Calculated properties

Task: estimate the PET-OMAD-S (machine-learned potential) result for Al4PAs2Sb (P-42m).
Answer: polycrystalline shear modulus in the Voigt-Reuss-Hill approximation 35.03 GPa, Young's modulus E in the Hill approximation 89.28 GPa, elastic stiffness constant C<sub>11</sub> 97.11 GPa, elastic stiffness constant C<sub>12</sub> 49.46 GPa, elastic stiffness constant C<sub>13</sub> 50.44 GPa and elastic stiffness constant C<sub>33</sub> 98.31 GPa

Task: estimate the SevenNet-0+D3(BJ) (machine-learned potential) result for LaHfSbO<sub>6</sub> (P312, no. 149).
Answer: E<sub>form</sub> -2.87 eV atom⁻¹